Relaxed structures from a DFT study of the reaction Pt(CH2CHCH2)2* → Pt(CH2CHCH2)* + CH2CHCH2* on Si-terminated PtSi(011) (axes b < a < c) precovered with 3.8 CH3 per nm²

They can include metastable forms and reference structures, such as a clean host or a free molecule. Learned potentials proposed many of the starting structures, and made any amorphous part.

A slab (C6H18Pt48Si48), relaxed in rev-vdW-DF2 with the first 48 atoms held:
120
Lattice="13.2958 0 0 -5.9615 11.8844 0 0 0 25" pbc="T T F"
Si 6.135 1.099 6
Si 12.101 1.52 6
Si 1.321 4.07 6
Si 7.286 4.491 6
Si -3.494 7.041 6
Si 2.472 7.462 6
Si 4.988 10.012 6
Si -2.342 10.433 6
Pt 3.877 0.831 6.859
Pt 8.06 2.352 6.859
Pt -0.938 3.802 6.859
Pt 3.245 5.323 6.859
Pt 7.544 6.773 6.859
Pt -1.569 8.294 6.859
Pt 2.729 9.744 6.859
Pt 6.912 11.265 6.859
Pt 10.164 0.376 7.21
Pt 1.167 1.826 7.21
Pt 5.35 3.347 7.21
Pt 9.648 4.797 7.21
Pt 0.535 6.318 7.21
Pt 4.834 7.768 7.21
Pt -4.279 9.289 7.21
Pt 0.019 10.739 7.21
Si 7.906 0.108 8.069
Si 10.422 2.658 8.069
Si 3.091 3.079 8.069
Si 5.607 5.629 8.069
Si -1.723 6.051 8.069
Si 0.793 8.601 8.069
Si 6.758 9.022 8.069
Si -4.021 11.572 8.069
Si 4.608 0.151 9.099
Si 7.124 2.701 9.099
Si -0.206 3.122 9.099
Si 2.31 5.672 9.099
Si 8.275 6.093 9.099
Si -2.505 8.643 9.099
Si 3.461 9.065 9.099
Si 5.977 11.615 9.099
Pt 0.567 0.984 9.958
Pt 4.866 2.433 9.958
Pt 9.049 3.955 9.958
Pt 0.051 5.405 9.958
Pt 4.234 6.926 9.958
Pt 8.533 8.376 9.958
Pt -0.58 9.897 9.958
Pt 3.719 11.347 9.958
Pt 5.796 9.377 10.243
Pt 6.931 0.481 10.257
Pt 11.176 1.965 10.265
Pt 2.147 3.424 10.258
Pt 6.36 4.934 10.259
Pt -2.692 6.422 10.265
Pt 1.548 7.909 10.259
Pt -3.261 10.871 10.267
Si 8.93 1.65 11.072
Si -1.971 4.28 11.079
Si 4.125 4.606 11.11
Si 6.5 7.236 11.127
Si -0.704 7.603 11.08
Si 1.695 10.223 11.067
Si 7.787 10.55 11.074
Si 2.879 1.277 11.193
Si -0.468 1.226 12.267
Si 5.481 1.631 12.305
Si 8.029 4.186 12.308
Si 0.668 4.622 12.29
Si 3.214 7.161 12.27
Si 9.156 7.571 12.288
Si -1.635 10.154 12.32
Si 4.337 10.568 12.294
Pt 1.514 2.438 13.019
Pt 5.693 3.957 13.036
Pt 0.852 6.931 13.021
Pt 5.179 8.38 13.014
Pt -3.968 9.895 13.05
Pt 0.374 11.308 13.022
Pt 10.493 0.982 13.059
Pt 7.809 1.878 13.145
Pt 10.011 5.381 13.053
Pt 2.394 9.329 13.14
Pt 6.653 10.814 13.141
Pt -1.277 3.392 13.162
Pt 2.971 4.902 13.168
Pt 7.217 6.358 13.217
Pt -1.833 7.848 13.16
Pt 3.582 0.436 13.461
Si 1.235 0.218 14.105
Si 3.783 2.809 14.146
Si 9.75 3.138 14.128
Si -1.03 5.701 14.127
Si 7.438 8.658 14.139
Si 0.137 9.061 14.124
Si 2.637 11.624 14.122
Si 4.934 6.135 14.203
C -1.985 11.846 15.559
H 5.044 0.142 15.728
H -2.231 10.795 15.745
C 0.732 0.388 15.915
C -0.615 5.424 15.949
H 12.947 0.586 15.963
C 9.351 3.356 15.962
H 0.446 5.146 16.039
C -0.044 9.104 16.008
C 3.003 11.376 15.958
H 8.264 3.437 16.105
H 4.066 11.125 16.087
H 3.392 0.603 16.227
H 9.819 4.274 16.345
H -1.057 8.812 16.319
H 1.265 1.225 16.391
H -1.226 4.614 16.371
H 0.678 8.388 16.429
H 0.166 10.104 16.409
H 2.401 10.557 16.375
H 8.744 0.414 16.516
H 9.726 2.496 16.537
H -0.792 6.343 16.526
H -5.015 11.341 16.461
